Calculated properties

Formula & Method & Interfacial work of separation [J m-2] & Shortest interatomic distance across the interface [Å] & Contact potential difference Φ(Ti₃AlN) − Φ(Ta₂GaC) [eV] \\
\hline
cubic Ti₃AlN(100)/hexagonal Ta₂GaC(0001) interface & r2SCAN+rVV10 & 4.08 & 2.66 & -0.885 \\